DFT results

When Sn substituting for Ga (site 3 of 3) in InGa4Al3P8 (space group Pm) (1 in 8) is calculated with hybrid DFT (HSE06) (remark: doubtful: it includes the strain energy of another functional's geometry), the substitution energy is 2.09 eV.